Calculations on RaAc11Sb4Te8 in P4/mmm with r2SCAN+rVV10 yield a surface energy for the energetically favored orientation and termination of 0.43 J m-2 and an electron work function for the energetically most favorable surface orientation and termination of 1.67 eV.

Calculations on Ho14Si3As13 in P-6m2 with r2SCAN yield a surface energy for the energetically favored orientation and termination of 0.63 J m-2, an electron work function for the energetically most favorable surface orientation and termination of 4.85 eV and a silicon share of the lowest-energy facet viewed down the surface normal of 86 %.

With r2SCAN+rVV10, we obtain for BaIrGeO in P4/nmm a surface energy for the energetically favored orientation and termination of 0.63 J m-2 and an electron work function for the energetically most favorable surface orientation and termination of 1.25 eV.

With r2SCAN+rVV10, we obtain for BaLaPdAu in Pmmn a surface energy for the energetically favored orientation and termination of 0.42 J m-2 and an electron work function for the energetically most favorable surface orientation and termination of 2.28 eV.